HSE06+BSE predicts that Na2MgTiSe4 (I-4) (at 1 GPa) has an EB of the lowest-lying direct exciton of 1.114 eV and a lowest bright exciton energy of 2.253 eV.